At the RPBE level, Ru substituting for Co at the Σ9 (221)[1-10] symmetric tilt grain boundary in fluorite CoSi2 (one solute atom per 1.27 nm²) (remark: not checked against measurements) shows a ΔE_seg for the lowest-energy segregation site, bulk CoSi2 substitutional reference (negative = attractive) of -0.66 eV.
At the GGA-PBEsol level, Si-site W at the coincidence heterointerface of CoSi2(111) (Si termination) with TaN(0001) (WC prototype, Ta termination) (0.86 nm² of interface per solute atom, surface cell ratio 7:12, relative rotation 10.9°, residual TaN strain -2.2% / -2.2%) (remark: not checked against measurements; an idealized interface, with no sites tried inside the TaN; may depend strongly on the coverage; the solute relaxes over 1 Å off that site) shows a ΔE_seg for the lowest-energy segregation site, bulk CoSi2 substitutional reference (negative = attractive) of -0.31 eV.